First-principles data

| compound | system | theory | remark | E_ads (negative for stable adsorption) [eV] |
|---|---|---|---|---|
| W(CO)6/a-SiO2 with 4.1 surface Si-CH3 groups per nm² | coverage 0.69 per nm², intact | r2SCAN+rVV10 | not checked against measurements; one small patch, and a learned potential made the glass | -0.56 |